Calculated properties

- GeSb₂S₂Te₂ (R3m), freestanding sheet, 1 monolayer: TPSS (remark: doubtful) VBM depth below vacuum 6.3 eV
- MgCuO₂ (P2₁/m), In on the Cu site (site 2 of 2), on 1 of 8 sublattice sites: DFT-PBEsol calculated max. energy gap near E_F 0.623 eV, calculated E_LUMO − E_HOMO 0.000 eV